DFT results

crystal & symmetry & case & method & peak power factor with holes at 600 K for 10 fs [μW/(cm K²)] & peak power factor with holes at 600 K for 10 fs along the best axis [μW/(cm K²)] & ratio of the best axis's peak power factor with holes at 600 K to the worst axis's at that doping \\
\hline
Ag3PSe4 & I-42m & temperature: 600, bands: hse06, doping: 21 & Boltzmann transport at a constant relaxation time (r2SCAN's bands fitted to HSE06's, with spin-orbit coupling) & 70.3 & 78.9 & 1.5 \\